The (Si_B + Va_N) complex in hexagonal BN (at the measured lattice, charge +1, spin 1/2, about C2 symmetry, nucleus: N with 3 B at 1.41 to 1.45 Å, 1.41 Å from the atom with the most spin, mean of 2 alike) was studied in r2SCAN on HSE06 geometries, where its quadrupole coupling eQVzz/h of ¹⁴N equals -0.33 MHz and its net spin on the atom (in its Voronoi cell) equals 0.031 electrons.

the reaction Ir(cod)(Cp)* → Ir(cyclo[CCH2CH2CHCHCH2CH2CH])(Cp)* + H* on Ir(111) precovered with 5.6 CO per nm² (1.61 nm² cell, cod: 1,5-cyclooctadiene) was studied in harmonic transition-state theory on rev-vdW-DF2 (remark: this method missed its lab check on clean surfaces' barriers; may be too fast, as any rise to the separated fragments isn't counted), where its log10 of the forward rate constant in s⁻¹ (200 °C) equals 6.6, its log10 of the forward rate constant in s⁻¹ (300 °C) equals 7.7 and its log10 of the forward rate constant in s⁻¹ (400 °C) equals 8.6.

Within PBEsol, sphalerite-type GaN with Be and Si occupying 4.17% and 4.17% of the cation sublattice, respectively (stress-free, one quasi-random Ga44Be2Si2N48 cell) (remark: not checked against measurements) is found to have an energy relative to the wurtzite phase of 15.2 meV per formula unit.

In-doped rutile TiO₂ with 1 In replacing Ti and 1 interstitial H per 16 formula units (lowest arrangement found, stress-free, space group P1) was studied in HSE06 on r2SCAN+rVV10 geometries (remark: not checked against measurements; the rutile cell can't hold a distortion that may lower it), where its calculated band gap equals 3.51 eV.